Simulation summary

| Formula | Symmetry | Case | Theory | Result |
|---|---|---|---|---|
| NaMgBiI₆ | P312 | - | DD-r²SCANH | calculated Eg (direct) 4.014 eV |
| GaAl₇P₂As₆ | Pm | (100)-plane biaxial strain: +1% | hybrid DFT (HSE06) | calculated Eg (direct) 2.022 eV; ΔE vs. the undeformed cell 1.828 meV/atom; average in-plane stress (tensile positive) 1.428 GPa |